DFT results

Experimentally, bulk YN (Fm-3m) has a band gap of 1.5 eV. We ran HSE06@PBE on the (001) facet of rock-salt yttrium nitride (Fm-3m) (22.1 Å thick) and found that its calculated band-gap energy is 1.31 eV.
When the (11-20) facet of AlGaInP3 (P3m1) (4.0 Å thick) is calculated with HSE06@PBE, the calculated band-gap energy is 2.69 eV.